According to DFT-r2SCAN, tetragonal N2 Pb1 Th2 (space group No. 139) has an unscreened free-carrier plasma energy ħω_p of 2.61 eV, a smallest eigenvalue of the unscreened plasma frequency tensor of 1.20 eV, a lowest plasmon energy of 1.80 eV, a spectral width of the transmission window above the plasmon of 0.00 eV, an αs (opaque sample) of 55 % and a visible transmittance T_vis at a film thickness of 10 nm of 66 %.